{"compound": "fluorine-modified germanium (100) (starting surface: clean, p(2×2) asymmetric dimers, amount added: 12.5 atoms/nm²)", "system": "recoil ejection of GeF from the surface, collective outward-normal kick to GeF, 2 Ge-Ge and 2 Ge-F surface bonds, Ge 1.73 Å below the highest atom, 1.28 nm² cell, 0 K", "method": "r2SCAN", "mean Ge-Ge anchoring bond length, pre-kick [angstrom]": 2.41, "mean d_Ge-F to the surface prior to the kick [angstrom]": 2.00, "d_Ge–F (intragroup, before kick) [angstrom]": 1.73, "total QTAIM charge of the group prior to recoil [e]": 0.68, "average Bader charge on the bonded F neighbours prior to recoil [e]": -0.77}